First-principles data

MgSnSi2O6, sheet, two layers, parallel, Sn over Mg by r²SCAN+D3(BJ) (remark: doubtful: two programs disagree under rev-vdW-DF2) -> calculated E_g (direct) 2.217 eV
Sb2S2Te, two-dimensional crystal, 2L, θ = 180°, S atop S by rev-vdW-DF2 -> calculated E_g (direct) 1.062 eV
SiP, sheet, two layers, parallel, P over Si by r²SCAN+D3(BJ) -> calculated E_g (direct) 2.185 eV
GaTeSiAs, two-dimensional crystal, bilayer, parallel stacking, Te over Si by BEEF-vdW -> calculated E_g (direct) 0.885 eV
Te2As2S, sheet, two layers, parallel, Te over As by r²SCAN+D3(BJ) -> calculated E_g (direct) 1.055 eV
ordered Ga0.5Al0.5Se0.5S0.5, two-dimensional crystal, 2L, θ = 180°, Se atop Se by LDA (VWN) -> calculated E_g (direct) 1.847 eV
Mg2Ga2S5, two-dimensional crystal, 2L, θ = 0°, S aligned over a deeper S atom by DFT-LDA -> calculated E_g (direct) 1.198 eV
CaMgSbI, two-dimensional crystal by HSE06+D3 -> calculated E_g (direct) 2.743 eV
GeSb2Se4, sheet by r²SCAN+rVV10 -> calculated E_g (direct) 0.527 eV
silicon disulfide (SiS2), two-dimensional crystal, two monolayers in the same orientation, sulfur above sulfur by HSE06+D3 -> calculated E_g (direct) 2.919 eV, binding energy per unit area between the two layers 0.179 J/m2
SnAt2, sheet, two layers, parallel, At over At by LDA+SOC -> calculated E_g (direct) 1.023 eV
boron monoselenide (BSe), two-dimensional crystal, two monolayers in the same orientation, selenium above selenium by mBEEF -> calculated E_g (direct) 3.563 eV
SrH2S2, sheet, two layers, turned 180°, H over S by r²SCAN+D3(BJ) -> calculated E_g (direct) 4.381 eV
Te2Se, two-dimensional crystal, bilayer, one layer rotated by 180°, Te directly above Se by mTASK -> calculated E_g (direct) 0.851 eV
scandium(III) selenide (Sc2Se3), two-dimensional crystal, two monolayers stacked with a 180° twist, selenium above deeper-lying selenium by rev-vdW-DF2 -> calculated E_g (direct) 1.805 eV
LaFI2, sheet, two layers, parallel, I over La by DFT (r2SCAN) -> calculated E_g (direct) 3.107 eV
InGaSSe2, sheet by r²SCAN+D3(BJ) -> calculated E_g (direct) 0.903 eV
lutetium oxybromide (LuOBr), two-dimensional crystal, two monolayers in the same orientation, bromine above bromine by HSE06+D3 -> calculated E_g (direct) 5.210 eV, binding energy per unit area between the two layers 0.144 J/m2
PbAt2, two-dimensional crystal, 2L, θ = 0°, At aligned over a deeper At atom by TPSS -> calculated E_g (direct) 2.029 eV
InGaSe2, sheet, two layers, parallel, Se over Se by SCAN -> calculated E_g (direct) 1.578 eV
NbS2H, two-dimensional crystal, bilayer, parallel stacking, S over H by HSE06+D3 -> calculated E_g (direct) 3.007 eV, binding energy per unit area between the two layers 0.311 J/m2
Ca2In2S5, sheet by evGW0@PBEsol -> calculated E_g (direct) 2.661 eV
Pb2Bi2S5, two-dimensional crystal, bilayer, parallel stacking, S over Bi by hybrid DFT (HSE06) -> calculated E_g (direct) 1.359 eV